Calculated properties

Y4RuZn3 [No. 47] by r2SCAN -> electrons per atom (filled shells, Y 4d) 2.4, band centre from the Fermi level (filled shells, Y 4d) -1.77 eV, electrons per atom (filled shells, Ru 4d) 7.5, band centre from the Fermi level (filled shells, Ru 4d) -1.73 eV, electrons per atom (filled shells, Zn 3d) 9.9, band centre from the Fermi level (filled shells, Zn 3d) -7.22 eV
BaRhPdSn2 [No. 129] by r2SCAN -> electrons per atom (filled shells, Ba 5p) 6.0, band centre from the Fermi level (filled shells, Ba 5p) -13.42 eV, electrons per atom (filled shells, Rh 4d) 8.5, band centre from the Fermi level (filled shells, Rh 4d) -2.36 eV, electrons per atom (filled shells, Pd 4d) 9.4, band centre from the Fermi level (filled shells, Pd 4d) -3.10 eV
C16H14O10 [No. 2] by r²SCAN+rVV10 -> electrons per atom (filled shells, C 2p) 2.5, band centre from the valence band top (filled shells, C 2p) -4.91 eV, electrons per atom (filled shells, H 1s) 0.5, band centre from the valence band top (filled shells, H 1s) -6.53 eV, electrons per atom (filled shells, O 2p) 4.7, band centre from the valence band top (filled shells, O 2p) -4.11 eV
NiAu2Zn5 [No. 139] by r2SCAN -> electrons per atom (filled shells, Ni 3d) 9.1, band centre from the Fermi level (filled shells, Ni 3d) -1.70 eV, electrons per atom (filled shells, Au 5d) 9.8, band centre from the Fermi level (filled shells, Au 5d) -5.15 eV, electrons per atom (filled shells, Zn 3d) 10, band centre from the Fermi level (filled shells, Zn 3d) -7.88 eV
HfNbSn [No. 129] by r2SCAN -> electrons per atom (filled shells, Sn 5p) 3.0, band centre from the Fermi level (filled shells, Sn 5p) -3.12 eV
Na2SrBe2F8 [No. 166] by r2SCAN -> electrons per atom (filled shells, F 2p) 5.7, band centre from the valence band top (filled shells, F 2p) -1.34 eV
tetragonal holmium pyrogermanate by r2SCAN -> electrons per atom (filled shells, Ho 5d) 1.1, band centre from the valence band top (filled shells, Ho 5d) -2.35 eV, electrons per atom (filled shells, Ge 4s) 0.5, band centre from the valence band top (filled shells, Ge 4s) -6.56 eV, electrons per atom (filled shells, Ge 4p) 1.0, band centre from the valence band top (filled shells, Ge 4p) -3.49 eV
Rh2Zn3Sn2 [No. 194] by r2SCAN -> electrons per atom (filled shells, Rh 4d) 8.7, band centre from the Fermi level (filled shells, Rh 4d) -2.51 eV, electrons per atom (filled shells, Zn 3d) 10, band centre from the Fermi level (filled shells, Zn 3d) -7.44 eV, electrons per atom (filled shells, Sn 5s) 1.5, band centre from the Fermi level (filled shells, Sn 5s) -7.63 eV
TlGeAsO4 [No. 11] by r²SCAN+rVV10 -> electrons per atom (filled shells, O 2p) 4.9, band centre from the valence band top (filled shells, O 2p) -3.15 eV
YPt2GeSi [P4/nmm] by r2SCAN -> electrons per atom (filled shells, Ge 4p) 2.8, band centre from the Fermi level (filled shells, Ge 4p) -4.24 eV, electrons per atom (filled shells, Si 3p) 2.9, band centre from the Fermi level (filled shells, Si 3p) -4.38 eV
K3InNp2S6 [C2/m] by r²SCAN+rVV10 -> electrons per atom (filled shells, Np 5f) 4.2, band centre from the valence band top (filled shells, Np 5f) -0.68 eV, electrons per atom (filled shells, S 3p) 4.8, band centre from the valence band top (filled shells, S 3p) -3.21 eV
WNi2RhPt [No. 11] by r2SCAN -> electrons per atom (filled shells, W 5d) 4.9, band centre from the Fermi level (filled shells, W 5d) -3.58 eV, electrons per atom (filled shells, Ni 3d) 8.8, band centre from the Fermi level (filled shells, Ni 3d) -2.16 eV, electrons per atom (filled shells, Rh 4d) 8.3, band centre from the Fermi level (filled shells, Rh 4d) -3.03 eV
BaSi(BO3)2 [R-3] by r2SCAN -> electrons per atom (filled shells, O 2p) 5.1, band centre from the valence band top (filled shells, O 2p) -3.00 eV
K3GeO3(NH2) [No. 2] by r2SCAN -> electrons per atom (filled shells, K 3p) 6.0, band centre from the valence band top (filled shells, K 3p) -12.10 eV, electrons per atom (filled shells, Ge 4s) 0.6, band centre from the valence band top (filled shells, Ge 4s) -6.20 eV, electrons per atom (filled shells, Ge 4p) 1.1, band centre from the valence band top (filled shells, Ge 4p) -2.90 eV
Sc4AuAl12 [No. 229] by r2SCAN -> electrons per atom (filled shells, Sc 3d) 2.1, band centre from the Fermi level (filled shells, Sc 3d) -2.09 eV, electrons per atom (filled shells, Au 5d) 9.5, band centre from the Fermi level (filled shells, Au 5d) -6.79 eV, electrons per atom (filled shells, Al 3p) 2.3, band centre from the Fermi level (filled shells, Al 3p) -3.84 eV
Pd3Cu2Ga [No. 65] by r2SCAN -> electrons per atom (filled shells, Ga 4p) 2.2, band centre from the Fermi level (filled shells, Ga 4p) -4.27 eV
dinickel boride (Ni2B) [No. 12] by r2SCAN -> electrons per atom (filled shells, Ni 3d) 8.8, band centre from the Fermi level (filled shells, Ni 3d) -2.21 eV, electrons per atom (filled shells, B 2p) 2.7, band centre from the Fermi level (filled shells, B 2p) -5.82 eV
Na4GaBr5 [No. 12] by r²SCAN+rVV10 -> electrons per atom (filled shells, Ga 4s) 1.9, band centre from the valence band top (filled shells, Ga 4s) -2.88 eV, electrons per atom (filled shells, Ga 4p) 1.0, electrons per atom (filled shells, Br 4p) 5.6, band centre from the valence band top (filled shells, Br 4p) -2.24 eV
Fe2CoPtN [No. 123] by r2SCAN -> electrons per atom (filled shells, Fe 3d) 6.5, band centre from the Fermi level (filled shells, Fe 3d) -3.56 eV, electrons per atom (filled shells, Co 3d) 7.7, band centre from the Fermi level (filled shells, Co 3d) -2.41 eV, electrons per atom (filled shells, Pt 5d) 9.1, band centre from the Fermi level (filled shells, Pt 5d) -3.58 eV
SrAs [No. 187] by r²SCAN+rVV10 -> electrons per atom (filled shells, As 4s) 1.8, band centre from the valence band top (filled shells, As 4s) -9.90 eV, electrons per atom (filled shells, As 4p) 4.4, band centre from the valence band top (filled shells, As 4p) -1.79 eV
TaNb5Sb2 [No. 115] by r2SCAN -> electrons per atom (filled shells, Sb 5p) 3.3, band centre from the Fermi level (filled shells, Sb 5p) -4.28 eV
KCrO3(IO3) [P21/c] by r²SCAN+rVV10 -> electrons per atom (filled shells, K 3p) 6.0, band centre from the valence band top (filled shells, K 3p) -10.27 eV, electrons per atom (filled shells, Cr 3d) 3.9, band centre from the valence band top (filled shells, Cr 3d) -3.36 eV, electrons per atom (filled shells, I 5p) 2.2, band centre from the valence band top (filled shells, I 5p) -4.93 eV
Sc2ZrNbN4 [No. 10] by r2SCAN -> electrons per atom (filled shells, N 2p) 4.2, band centre from the Fermi level (filled shells, N 2p) -4.91 eV
Li4Pt2CdZn [No. 115] by r2SCAN -> electrons per atom (filled shells, Pt 5d) 9.5, band centre from the Fermi level (filled shells, Pt 5d) -2.87 eV, electrons per atom (filled shells, Cd 4d) 10, band centre from the Fermi level (filled shells, Cd 4d) -9.00 eV, electrons per atom (filled shells, Zn 3d) 10, band centre from the Fermi level (filled shells, Zn 3d) -7.19 eV